Q: What does r²SCAN+U give for titanium(IV) sulfite (Ti(SO3)2) (space group P21/c)?
A: The elastic tensor component C11 is 124 GPa, the elastic tensor component C12 is 46.5 GPa, the elastic tensor component C13 is 32.7 GPa, the elastic tensor component C22 is 114 GPa, the elastic tensor component C23 is 55.2 GPa and the elastic tensor component C33 is 65.3 GPa.